When the reaction O-H* + MoO2Cl2 → O-MoO2Cl* + HCl at a full inhibitor layer of butylphosphonic acid (bound by BuPO3H2 + OH* → PC4H10O3* + H2O; 0.7 per nm²) on methylated amorphous SiO2 (a model of SiOCH), with 2.8 Si-CH3 and 1.4 OH per nm² (1.45 nm² cell, gas at 10 Pa) is calculated with transition-state theory on rev-vdW-DF2//r²SCAN+rVV10 (remark: not checked against measurements; an unconfirmed saddle; one patch of a glass that a learned potential made; the slab may have a lower form; with estimated vibrations), the log10 of the rate constant of the reaction from the adsorbed state in s⁻¹ (400 °C) is 1.6.
We ran transition-state theory on rev-vdW-DF2//r²SCAN+rVV10 on the reaction O-H* + Hf(NMe2)4 → O-Hf(NMe2)3* + HNMe2 (Hf(NMe2)4 = tetrakis(dimethylamido)hafnium) at a full inhibitor layer of bis(dimethylamino)dimethylsilane (bound by SiMe2(NMe2)2 + H* → SiC4H12N* + C2H7N; 2.0 per nm²), less one molecule per cell, on (0001) surface of β-Si3N4 with 6.0 OH and 6.0 NH groups per square nanometre (surface cell area 1.50 nm², p = 10 Pa) (remark: not checked against measurements; an unconfirmed saddle; the slab has a lower form; with estimated vibrations) and found that its log10 of the rate constant of the reaction from the adsorbed state in s⁻¹ (250 °C) is 11.7, its log10 of the reverse rate constant in s⁻¹ (250 °C) is 10.8 and its log10 of the reaction probability per collision (250 °C) is 0.0.